Computed values

a-InGaZnO (In:Ga:Zn = 2:1:2), O atom (bonded to 2 In and 1 Ga; 3.36 Å from the defect) at an O vacancy (charge 0; the missing O was bonded to 2 Ga and 1 Zn; nearest metals Ga at 1.3 Å, Zn at 1.9 Å, Ga at 2.7 Å, Zn at 2.8 Å and In at 3.4 Å); r2SCAN meta-GGA (remark: such values missed their lab check; a learned potential made the glass; includes a lasting rearrangement of the glass); oxygen-17 quadrupolar coupling C_Q 6.76 MHz; quadrupole asymmetry parameter η 0.17
amorphous In-Zn mixed oxide with a molar In-to-Zn ratio of 1:2, O atom (of a hydroxyl; neighbours In at 2.15 Å (which has 6 O), In at 2.16 Å (5 O); H at 1.005 Å; 1.01 Å from the defect) at interstitial H (charge +1; as a hydroxyl; nearest metals Zn at 2.2 Å, In at 2.5 Å, In at 2.7 Å, Zn at 2.8 Å and Zn at 2.9 Å); LAK on r2SCAN geometries (remark: such values missed their lab check; a learned potential made the glass); oxygen-17 quadrupolar coupling C_Q 5.00 MHz; quadrupole asymmetry parameter η 0.83